DFT results

CaY4Te5 in I4/m; r2SCAN+rVV10; interband ε2 (3 eV) 1.9; interband ε2 (5 eV) 8.6
LiGd4AuO8 in Cmmm; DFT (r2SCAN); energy of formation -2.9 eV per atom
Cr2CoRu in Pmmm; DFT (r2SCAN); interband ε2 (0.5 eV) 71; interband ε2 (0.75 eV) 42; interband ε2 (1 eV) 26; interband ε2 (1.25 eV) 26; interband ε2 (1.5 eV) 30; interband ε2 (2 eV) 33
ErMoO4Br in P-1; DFT (r2SCAN); hole mass (along a) 0.38 m_e
LiAgTe in F-43m; DFT (r2SCAN); mean electron mass 0.15 electron masses
Ti5TaC3 in C2/m; DFT (r2SCAN); colour CIELAB (L*) 72; colour CIELAB (a*) -1; colour CIELAB (b*) -1; colour CIELAB (C*) 1
PdCu2Au9 in P4/mmm; DFT (r2SCAN); energy of formation 0.0 eV per atom
Ag(O2)F in Cmcm; r2SCAN+rVV10; electrons per atom (filled shells, Ag 4d) 9.8; band centre from the valence band top (filled shells, Ag 4d) -1.57 eV; electrons per atom (filled shells, O 2p) 3.8; band centre from the valence band top (filled shells, O 2p) -6.33 eV; electrons per atom (filled shells, F 2p) 5.7; band centre from the valence band top (filled shells, F 2p) -3.58 eV
Au2GeBr6 in C2/c; r2SCAN+rVV10; electrons per atom (filled shells, Au 5d) 9.7; band centre from the valence band top (filled shells, Au 5d) -3.06 eV; electrons per atom (filled shells, Ge 4s) 1.2; band centre from the valence band top (filled shells, Ge 4s) -10.95 eV; electrons per atom (filled shells, Ge 4p) 2.0; electrons per atom (filled shells, Br 4p) 5.3
SrVO(PO4) in C2/c; r2SCAN+U; electron mass (along c) 1.4 m_e
Y3Ni6Sn5 in Immm; DFT (r2SCAN); states at the Fermi level 0.79 per eV per atom
Tl2PbCu(NO2)6 in Fmmm; DFT (r2SCAN); shear modulus 14.1 GPa; Young's modulus 37.4 GPa; Poisson ratio 0.33; density 5.18 g/cm³; hydrostatic bulk modulus 35.9 GPa; universal anisotropy index 1.3
Cu2Zn3 in Imma; DFT (r2SCAN); colour CIELAB (L*) 91; colour CIELAB (a*) 0.00; colour CIELAB (b*) 12; colour CIELAB (C*) 12
BaZrV2O8 in C2/m; DFT (r2SCAN); shear modulus 26.5 GPa; Young's modulus 67.5 GPa; Poisson ratio 0.27; density 3.85 g/cm³; hydrostatic bulk modulus 38.5 GPa; universal anisotropy index 1.8
AgSeF6 in P312; DFT (r2SCAN); plasma frequency 2.12 eV; rms Fermi velocity 3.08 ×10⁵ m/s; resistivity times mean free path 34.2 ×10⁻¹⁶ Ω m²; lowest plasma frequency 1.88 eV; highest plasma frequency 2.54 eV; resistivity times mean free path along best axis 23.8 ×10⁻¹⁶ Ω m²
FeN2F2 in C2/m; r2SCAN+rVV10; electrons per atom (filled shells, Fe 3d) 6.2; band centre from the valence band top (filled shells, Fe 3d) -3.11 eV; electrons per atom (filled shells, N 2p) 3.0; band centre from the valence band top (filled shells, N 2p) -7.34 eV; electrons per atom (filled shells, F 2p) 5.7; band centre from the valence band top (filled shells, F 2p) -6.54 eV
MgNiAl in Imma; DFT (r2SCAN); interband ε2 (0.5 eV) 71; interband ε2 (0.75 eV) 53; interband ε2 (1 eV) 29; interband ε2 (1.25 eV) 19; interband ε2 (1.5 eV) 18; interband ε2 (2 eV) 18
TlCuSn2S4 in Cmcm; DFT (r2SCAN); sunlight absorbed by an opaque piece 61 %; daylight through a 10 nm film 59 %; width of hyperbolic range 0.00 eV; mean interband ε2 from 800 to 2500 nm 21
Ba6Mg7F26 in Immm; hybrid DFT (HSE06); calculated least direct gap 9.32 eV; calculated band gap with spin-orbit coupling 9.31 eV
Zr6RuPd in I4/mmm; DFT (r2SCAN); mean Bader basin volume (Zr) 19.3 Å³; mean Bader basin volume (Ru) 24.4 Å³; mean Bader basin volume (Pd) 22.3 Å³
Ba2Ca2Bi2Se in I4/mmm; r2SCAN+rVV10; volume 38 Å³ per atom
Nb3Rh4In in Pmma; DFT (r2SCAN); electrons per atom (filled shells, In 5p) 2.3; band centre from the Fermi level (filled shells, In 5p) -3.58 eV
CaNiCuZn in R3m; DFT (r2SCAN); mean Bader charge (Ca) 1.38 e; mean Bader charge (Ni) -0.69 e; mean Bader charge (Cu) -0.53 e; mean Bader charge (Zn) -0.16 e
FeCo6Ga in P-6m2; DFT (r2SCAN); volume 11 Å³ per atom
C7H7BrSe in Pna2_1; r2SCAN+rVV10; energy above hull 165 meV/atom; cohesive energy 4.65 eV/atom; density 2.23 g/cm³
Ba2Pd(AsO4)2 in C2/m; r2SCAN shifted to the HSE06 gap; refractive index at long wavelengths 1.74; electronic permittivity 3.04; refractive index at 589 nm 1.77; birefringence at long wavelengths 0.078; birefringence at 589 nm 0.089; Abbe number 41
ZrTa5C5 in C2/m; DFT (r2SCAN); mean Bader basin volume (Zr) 10.4 Å³; mean Bader basin volume (Ta) 13.0 Å³; mean Bader basin volume (C) 11.8 Å³
FeRh6Zn in P4/mmm; DFT (r2SCAN) (remark: metallic, and in good metals electrons carry most of the heat); bulk over shear modulus 2.54; longitudinal sound speed 5.65 km/s; transverse sound speed 2.87 km/s; mean sound speed 3.22 km/s; Debye temperature 402 K; minimum lattice thermal conductivity 1.1 W/(m K)
MnFe6Ga in P-6m2; DFT (r2SCAN); site moments (Mn) -3.91 μB; site moments (Ga) -0.16 μB
Sr2PbGe2 in Cmmm; DFT (r2SCAN); interband ε2 (0.5 eV) 22; interband ε2 (0.75 eV) 18; interband ε2 (1 eV) 25; interband ε2 (1.25 eV) 14; interband ε2 (1.5 eV) 12; interband ε2 (2 eV) 12
YSc6S8 in Fm-3m; DFT (r2SCAN); states at the Fermi level per eV per atom of its element (Y 4d) 0.57; states at the Fermi level per eV per atom of its element (Sc 3d) 0.71; states at the Fermi level per eV per atom of its element (S 3p) 0.057
CuMnIn2Se4 in I-42m; r2SCAN+rVV10; site moments (Mn) 4.17 μB